Sr$_{2}$In$_{3}$Ga$_{4}$Al (P$\bar{4}$m2)
functional: DFT (r2SCAN)
⟨ε$_{2}$^inter⟩ (800–2500 nm): 24

AgHgInF6 (P42nm)
functional: DFT (r2SCAN)
EFG tensor eigenvalue V$_{zz}$ for Ag: 3.58 ×10²¹ V/m²
EFG asymmetry parameter η at the Ag site: 0.73
EFG tensor eigenvalue V$_{zz}$ for In: 4.56 ×10²¹ V/m²
EFG asymmetry parameter η at the In site: 0.26
size of the In NMR quadrupolar coupling C$_{Q}$: 85.1 MHz
highest-frequency In NQR line: 14.1 MHz